| Formula | Symmetry | Case | Method | Result |
|---|---|---|---|---|
| Pb3GeSn2 | P3m1 | - | r2SCAN meta-GGA | length of lattice vector a 4.676 Å; lattice parameter c 11.55 Å; ρ 7.074 g/cc; mean distance to the closest neighbouring atom 2.806 Å |
| TaNb3Mo3Al | #146 | - | r2SCAN meta-GGA | length of lattice vector a 7.241 Å; lattice parameter c 8.869 Å; ρ 9.579 g/cc; mean distance to the closest neighbouring atom 2.627 Å |
| Mg3ZnSe4 | #38 | - | r2SCAN meta-GGA | length of lattice vector a 4.201 Å; cell parameter along the b axis 10.14 Å; lattice parameter c 9.958 Å; ρ 3.556 g/cc; mean distance to the closest neighbouring atom 2.513 Å; smallest first-neighbour distance of selenium 2.478 Å |
| V8Pd | I4/mmm | at 3 GPa | r2SCAN meta-GGA | length of lattice vector a 8.846 Å; lattice parameter c 3.034 Å; ρ 7.190 g/cc; mean distance to the closest neighbouring atom 2.535 Å; smallest first-neighbour distance of palladium 2.631 Å; maximum first-shell bond length around palladium 3.034 Å |